Ag2SiTeSe2 (Cmc21)
functional: SevenNet-0+D3(BJ) (machine-learned potential)
remark: doubtful: it relaxed to a cell whose proportions differ from the given one's by over 8%
elastic Debye temperature: 135.7 K

LaSmMn2Ga2 (P4mm), 1 + 1 superlattice
functional: SevenNet-l3i5 (machine-learned potential)
elastic Debye temperature: 174.9 K

trigonal V<sub>4</sub>C<sub>2</sub>SnGe (P-3m1, trigonal), (2+2) SL
functional: DFT-PBEsol
elastic Debye temperature: 540.2 K

orthorhombic LuIrAl<sub>2</sub> (Cmcm, orthorhombic)
functional: MACE-MPA-0 (machine-learned potential)
elastic Debye temperature: 270.4 K